Calculated properties

formula  system  functional  result
the first intermediate in the aqueous cleavage of the Si-N bond of SiF3-NHSiH3 (a cluster model of silicon nitride) by HF2⁻  3 further explicit waters, etchant at 1 mol/L, associative path; at this point: adduct  ωB97M-V/SMD//B3LYP-D4  WBI(Si–N_leaving) 0.74; IAO-derived charge of the silicon center 2.00 e; leaving N atom charge (IAO) -1.19 e
third intermediate in the aqueous cleavage of the Si-N bond of SiF3-NHSiH3 (a cluster model of silicon nitride) by water (helped by H3PO4)  3 further explicit waters, etchant at 1 mol/L, associative path; at this point: adduct  ωB97M-V/SMD//B3LYP-D4  WBI(Si–N_leaving) 0.46; IAO-derived charge of the silicon center 1.95 e; leaving N atom charge (IAO) -0.94 e
the fifth transition state in the aqueous cleavage of the Si-N bond of Si(NHSiH3)F2-NHSiH3 (a cluster model of silicon nitride) by water (helped by H3PO4)  3 further explicit waters, etchant at 1 mol/L, associative path; at this point: H transfer  ωB97M-V/SMD//B3LYP-D4  WBI(Si–N_leaving) 0.46; IAO-derived charge of the silicon center 1.87 e; leaving N atom charge (IAO) -0.92 e
first intermediate in the aqueous cleavage of the Si-N bond of Si(NHSiH3)2(OH)-NHSiH3 (a cluster model of silicon nitride) by HF with HCl  3 further explicit waters, etchant at 1 mol/L, its parts already together, associative path; at this point: adduct  ωB97M-V/SMD//B3LYP-D4  WBI(Si–N_leaving) 0.69; IAO-derived charge of the silicon center 1.80 e; leaving N atom charge (IAO) -1.14 e; WBI(Si–F, new bond) 0.47
transition state 2 of the Si(OH)<sub>3</sub>-NHSi(CH<sub>3</sub>)<sub>3</sub> + HF<sub>2</sub>⁻ reaction in aqueous solution (Si–N scission, cluster model of SiCN)  3 further explicit waters, etchant at 1 mol/L, associative path; at this point: Si-N breaks  ωB97M-V/SMD//B3LYP-D4  WBI(Si–N_leaving) 0.24; IAO-derived charge of the silicon center 1.92 e; leaving N atom charge (IAO) -0.95 e
third transition state in the aqueous cleavage of the Si-N bond of Si(OPO(OH)2)(OH)2-NHSiH3 (a cluster model of nitride in phosphoric acid) by acid hydrolysis with H3O⁺  3 further explicit waters, etchant at 1 mol/L, associative path; at this point: Si-N breaks  ωB97M-V/SMD//B3LYP-D4  WBI(Si–N_leaving) 0.17; IAO-derived charge of the silicon center 1.93 e; leaving N atom charge (IAO) -0.99 e
second transition state in the aqueous cleavage of the Si-N bond of SiH3-NHSiH3 (a cluster model of hydrogen-rich nitride or polysilazane) by HF with H3O⁺  3 further explicit waters, etchant at 1 mol/L, its parts already together, associative path; at this point: Si-N breaks  ωB97M-V/SMD//B3LYP-D4  WBI(Si–N_leaving) 0.08; IAO-derived charge of the silicon center 1.06 e; leaving N atom charge (IAO) -1.01 e
sixth transition state in the aqueous cleavage of the Si-N bond of Si(NH2)2F-NHSiH3 (a cluster model of silicon nitride) by H3PO4  6 further explicit waters, etchant at 1 mol/L, associative path; at this point: Si-N breaks  ωB97M-V/SMD//B3LYP-D4  WBI(Si–N_leaving) 0.07; IAO-derived charge of the silicon center 1.90 e; leaving N atom charge (IAO) -1.02 e